Calculated properties

A-type La2O3, Ge at the La position complexed with the O vacancy, charge -1, on the O site with 4 La at 2.37 to 2.45 Å, atom: O with 3 La at 2.29 to 2.33 Å, 3.3 Å from the defect; r²SCAN ΔSCF (remark: such values missed their lab check); core-level O 1s binding-energy shift (relative to the same site in the perfect crystal): -0.58 eV; core-level O 1s binding-energy shift (relative to the mean over O's sites in the perfect crystal): -0.45 eV; initial-state part of the O 1s shift (relative to the same site in the perfect crystal): -0.47 eV; final-state (screening) part of the O 1s shift (relative to the same site in the perfect crystal): -0.11 eV